Computed values

[r2SCAN+rVV10] free-standing wurtzite (P6_3mc) AlN(112̄0) slab with 8 cation layers, nothing adsorbed on either face (remark: not checked against measurements): surface stress σ_s parallel to the 4.97 Å side of the cell (+ tensile, − compressive) = -0.79 N/m, surface stress f_⊥ (perpendicular to the 4.97 Å cell edge, positive for tension) = -0.79 N/m, magnitude of the surface shear stress along the 4.97 Å cell edge = 0.00 N/m